Calculated properties

With PBEsol, we obtain for Li1 Rh1 Si1 Ti1 (space group #216) a m_e* of 0.71 m_0.